compound; symmetry; functional; mean atomic volume [Å³/atom]
cadmium mercury zinc sulfide (Cd3Hg2Zn3S8); P3m1; r2SCAN; 23.3